hexagonal AgAl₂AuO₄ (No. 187) by DFT-PBEsol => hole mass (harmonic mean over directions) 0.434 m_e, shear modulus (Hill average) 69.39 GPa, Young's modulus (Hill average) 184.7 GPa, elastic constant C11 310.1 GPa, elastic constant C12 93.09 GPa
triclinic BaCdP₂O₇ (barium cadmium diphosphate) (No. 2), Cs substituting for Ba, substitution level 1/4 by r2SCAN+D3(BJ)-ATM => computed widest gap near the Fermi level 4.397 eV, computed gap between filled and empty levels 0.000 eV